CH3CH(CH3)NCHCHNC(CH2)CH3–NiSi(010) adsorption system (nickel/silicon surface termination, Miller indices in the b < a < c setting)
functional: rev-vdW-DF2
shortest C-Si distance (adsorbate C, surface Si): 2.01 Å
shortest N-Si distance (adsorbate N, surface Si): 1.88 Å
shortest N-Ni distance (adsorbate N, surface Ni): 2.01 Å
maximum C–C bond distance in the adsorbate: 1.53 Å
max. C-N bond length (adsorbate): 1.49 Å